Computed values

Q: What does r2SCAN give for Bi on Ge's site next to N on Ge's site in diamond-cubic Ge [Fd-3m] (at the measured lattice, charge 0)?
A: The mean Bader charge on 3 Ge atoms at 2.5 Å from the defect centre is 0.48 e, the mean Bader charge on 3 Ge atoms at 3.6 Å from the defect centre is -0.05 e, the mean Bader charge on 6 Ge atoms at 3.9 Å from the defect centre is -0.01 e and the mean Bader charge on 3 Ge atoms at 4.6 Å from the defect centre is -0.01 e.

Task: estimate the r2SCAN result for the Ga–S complex (GaSi–SO) in alpha-quartz silica [P3221] (charge +2, C1 symmetry, local vibrational mode: the only one, mainly a stretch of O-S, in a phonon gap) (remark: may lie within the host's longitudinal optical band).
Answer: mode kinetic energy fraction on O at 1.60 Å from the defect's S 0.66, mode kinetic energy fraction on the defect S 0.25 and vibration angle of the defect's S atom with respect to the c-axis 11 deg

Q: What does RPBE give for an isolated Sn adatom at the A-type step (square microfacet) of Zn(0001) (remark: the same calculation in r2SCAN+rVV10 missed its lab check on metal adatoms)?
A: The step-foot adsorption energy, E_ads = E(slab+atom) − E(slab) − E(atom) is -2.907 eV.

Q: What does r2SCAN give for InSb (F-43m) with Mg on 1.56% of the In sites (2.3×10²⁰ cm⁻³) (periodic array of neutral dopants, at the undoped r2SCAN+rVV10 lattice, no spin-orbit coupling) (remark: the same calculation in HSE06 missed its lab check)?
A: The theoretical energy gap change of the dopant-free host with an equal number of holes in a homogeneous neutralizing background is 0.002 eV, the increase in the absorption threshold energy on adding the same number of holes to the undoped host in jellium is 0.259 eV, the optical mass m_opt with the acceptors replaced by host atoms and jellium at the same hole count is 0.365 m_0 and the unscreened intraband plasma energy ħω_p of the undoped host cell charged with an equal number of holes in jellium is 0.922 eV.

Q: What does PBE0-D3(BJ) on r2SCAN+rVV10 geometries give for the reaction Si-CH3 + HBr → Si-Br + CH4 of one molecule with one Si-CH3 bond in amorphous SiC:H with a hydrogen content of 42 at.% (simulation cell Si40C44H60) (a single Si–C bond of 1.87 Å picked for a low-lying TS, where the attacked Si has 1 H and 3 C neighbours and the leaving C has 3 H and 1 Si, inclined at 107°, 112° and 114° to the bond) (remark: the same calculation in r2SCAN+rVV10 missed its lab check on reaction energies; the glass is a bond-switching model)?
A: The ΔE_r (free gas + empty glass → reacted glass + free gaseous byproduct, < 0 if favorable) is -1.26 eV.

Task: estimate the ωB97M-V/C-PCM//B3LYP-D4 result for the B(OH)F-OSi(OH)3 + HF reaction in water (B–O cleavage, borosilicate glass cluster model) (associative pathway, 3 additional explicit waters, etchant concentration 1 mol/L) (remark: this method missed its lab check).
Answer: Gibbs energy change ΔG for forming the prereaction complex from the separated reactants at 25 °C 16.3 kJ/mol and Gibbs free energy of the product complex relative to the separated reactants at 25 °C -4.9 kJ/mol

Task: estimate the r2SCAN+rVV10//rev-vdW-DF2 result for bond scission in N(CH3)2* forming CH3NCH2* + H* on Al-terminated θ-CuAl2(001) after preadsorption of 13.7 O atoms nm⁻² (simulation cell of 1.46 nm² in the surface plane) (remark: the same calculation in rev-vdW-DF2 missed its lab check on clean surfaces' barriers; the surface itself rearranges; the layer rearranges into a lower form than its reference; the layer has a lower arrangement that the search missed; the barrier may be too high, as the path starts above the reactants' lowest state; counts from the reactant's rearranged layer; the top may be too high, as its layer is in a higher form than the reactant's; may include a further rebuilding of the surface).
Answer: energy barrier for the surface reaction from the adsorbed initial state 2.03 eV

Task: estimate the ωB97M-V//ωB97X-D3(BJ) result for the gas-phase dissociation LaEt2(OH) → LaEt(OH) + C2H5 (remark: not checked against measurements).
Answer: bond dissociation energy at 0 K 2.63 eV

Q: What does ωB97X-D3(BJ) give for the complex formed between Ga(C2H5)3 and CH3 prior to the gas-phase abstraction yielding Ga(CH3CH)(C2H5)2 and CH4 (spin doublet)?
A: The entropy with respect to the infinitely separated reactants (298 K, 1 bar) is -126.7 J/(mol K), the r(Ga–C) for the extra bond linking the two reactants is 2.56 Å, the Mayer bond index of the additional Ga–C bond joining the two reactants is 0.29, the overall charge on the first reactant's atoms by Hirshfeld (stockholder) partitioning is -0.13 e and the N_α − N_β on the first reactant fragment is 0.17.

Task: estimate the r2SCAN result for an O atom (bonded to 2 Ga and 2 Zn; 3.48 Å from the defect) at an O vacancy holding one H (charge -1; as H on metal; the missing O was bonded to 1 In, 1 Ga and 1 Zn; nearest metals Zn at 1.7 Å, Ga at 1.7 Å, In at 2.3 Å, In at 2.8 Å and Zn at 3.2 Å) in amorphous multicomponent oxide with In, Ga and Zn cations in a mole ratio of 2:1:3 (remark: such values missed their lab check; a learned potential made the glass; it may ionize in a larger cell; metals trap two of the electrons, and in HSE06 such forms are almost never as stable as charge +1).
Answer: ¹⁷O quadrupolar coupling constant C_Q -2.85 MHz and EFG tensor asymmetry 0.73

Task: estimate the HSE06 ΔSCF on r2SCAN geometries result for a substitutional S impurity at the O site (SO) in monoclinic gallium oxide (charge +4, on the O site with 3 Ga at 1.84 to 1.94 Å, atom: O with 1 S at 1.58 Å and 1 Ga at 1.98 Å, 1.6 Å from the defect) (remark: such values missed their lab check; metastable, as the same atoms form a lower defect).
Answer: O 1s core-level shift relative to the same site in the perfect crystal 3.66 eV and O 1s core-level shift with respect to the site-averaged pristine bulk value 3.43 eV

Q: What does transition-state theory on r2SCAN+rVV10 give for the reaction Si(SiH3)4(g) → Si(SiH3)3* + SiH3* (dissociative adsorption) at neighbouring atoms of two dimers in one row (bare Si and bare Si) on hydrogen-passivated (2×1) reconstruction of the silicon (001) surface, outside the reaction site (2.36 nm² slab cell) (remark: this method missed its lab check on barriers; a lower path may exist)?
A: The common logarithm of the rate constant in s⁻¹ for the adsorbed reactant to cross the barrier at 400 °C is 8.8, the common logarithm of the rate constant in s⁻¹ for the adsorbed reactant to cross the barrier at 600 °C is 9.7, the common logarithm of the rate constant in s⁻¹ for the adsorbed reactant to cross the barrier at 800 °C is 10.2 and the common logarithm of the rate constant in s⁻¹ for the adsorbed reactant to cross the barrier at 1000 °C is 10.6.